Calculated properties

We ran MACE-MPA-0 (machine-learned potential) on HoOs2Ge2 (holmium osmium germanide) in I4/mmm, tetragonal (remark: without LO-TO splitting) and found that its highest Γ-point phonon frequency is 258 1/cm.
When InGa3N3As in P3m1, trigonal is calculated with GFN1-xTB (tight binding), the VRH shear modulus G is 30.72 GPa, the VRH Young's modulus is 81.52 GPa, the second-order elastic constant C11 is 118.7 GPa, the second-order elastic constant C12 is 54.62 GPa, the second-order elastic constant C13 is 53.42 GPa and the second-order elastic constant C33 is 148.1 GPa.